DFT results

With DFT (PBEsol), we obtain for the (100) facet of tetragonal silver indium antimonide (AgIn5Sb) in No. 107 (thickness t = 4.9 Å) (remark: doubtful: the cell's symmetry or starting geometry may have kept it from a lower structure) a distance between the film's outermost nuclei of 3.330 Å.